Calculations on CaCuAu$_{3}$ (I4mm) with r2SCAN yield a V$_{zz}$(Ca) of 1.76 ×10²¹ V/m², an EFG asymmetry parameter η at the Ca site of 0.00, an unsigned quadrupole coupling constant (QCC) of Ca of 1.74 MHz, a max. NQR freq. (Ca) of 0.373 MHz, a V$_{zz}$(Cu) of -5.00 ×10²¹ V/m² and an EFG asymmetry parameter η at the Cu site of 0.00. With r2SCAN, we obtain for CaHfNi$_{2}$Al$_{4}$ (Amm2) a V$_{zz}$(Ca) of -2.39 ×10²¹ V/m², an EFG asymmetry parameter η at the Ca site of 0.84, an unsigned quadrupole coupling constant (QCC) of Ca of 2.36 MHz, a max. NQR freq. (Ca) of 0.467 MHz, a V$_{zz}$(Hf) of -23.1 ×10²¹ V/m² and an EFG asymmetry parameter η at the Hf site of 0.61.